Calculated properties

Calculations on a neutral N vacancy defect (site 2 of 4) in Ge3N4 (P31c) (supercell of 28 atoms, under germanium-rich conditions) with r2SCAN yield a formation energy of 2.95 eV.

With LDA, we obtain for a neutral Sb self-interstitial in GaAl4Sb5 (Cm) (30-atom simulation cell, with respect to the elemental phases) (remark: doubtful: it includes the strain energy of another functional's geometry) a formation energy of 2.54 eV.

Calculations on a neutral H self-interstitial in MgC4H4O4 (C2) (26-atom simulation cell, with respect to the elemental phases) with PBEsol yield a formation energy of 2.13 eV.

Calculations on a neutral N vacancy (next to 1 Ge and 2 Si) in GeSi5N8 (I-4) (28-atom cell, from the pure elements) with PBEsol (remark: doubtful) yield a formation energy of 4.29 eV.

With MACE-MPA-0 (machine-learned potential), we obtain for a neutral interstitial H atom in SnO (Pmn21) (32-atom supercell at +2.4% equibiaxial strain parallel to (010), Sn-rich growth conditions) (remark: doubtful: it includes the strain energy of another functional's geometry) a formation energy of 0.28 eV.

Calculations on a neutral C antisite on the Si site (site 6 of 7) in Si7C (Cm) (supercell of 32 atoms, under carbon-rich conditions) with PBEsol yield a formation energy of 2.70 eV.

Calculations on a neutral As vacancy defect in CuAu-ordered Ga2PAs (P-4m2) ((001) biaxial strain ε = +1%, 32-atom cell, relative to the pure elements) with WC (remark: doubtful: it includes the strain energy of another functional's geometry) yield a formation energy of 3.49 eV.

Calculations on a neutral N vacancy defect (site 4 of 6) in InGa2Al3N6 (P3m1) (36-atom simulation cell, with respect to the elemental phases) with PBE yield a formation energy of 2.87 eV.

With r2SCAN, we obtain for a neutral Ti interstitial in Cu2CdTiS4 (I-42m) (32-atom cell, from the pure elements) (remark: doubtful: it includes the strain energy of another functional's geometry) a formation energy of 0.60 eV.

With PBE+D3(BJ), we obtain for a neutral Nb vacancy defect in NbWS4 (P-6m2) (24-atom simulation cell, with respect to the elemental phases) a formation energy of 5.77 eV.

Calculations on a neutral Sb vacancy defect (site 3 of 5) in Ga3Al2Sb5 (Cm) (30-atom simulation cell, with respect to the elemental phases) with PET-OMat-S (machine-learned potential) yield a formation energy of 2.67 eV.

Calculations on a neutral Cd self-interstitial in CdZnSSe (P3m1) (biaxially strained by +1% in the (0001) plane (ordered-cell indices), supercell of 36 atoms, chemical potentials of the pure elements) with PET-OMAD-S+D3(BJ) (machine-learned potential) yield a formation energy of 2.01 eV.

With LDA, we obtain for a neutral Sb vacancy defect in breithauptite (NiSb) (P63/mmc) (supercell of 48 atoms, under antimony-rich conditions) (remark: doubtful: it includes the strain energy of another functional's geometry) a formation energy of 2.76 eV.

Calculations on a neutral In-on-As antisite in Pd5InAs (P4/mmm) (28-atom cell, from the pure elements) with PBE yield a formation energy of 0.96 eV.

With PET-OMat-S (machine-learned potential), we obtain for a neutral Pt vacancy defect (site 3 of 3) in Pt4GeSi3 (Pmn21) (32-atom simulation cell, with respect to the elemental phases) a formation energy of 1.67 eV.

With LDA, we obtain for a neutral Sn vacancy defect in Cd2SnO4 (Fd-3m) (28-atom simulation cell, with respect to the elemental phases) a formation energy of 10.27 eV.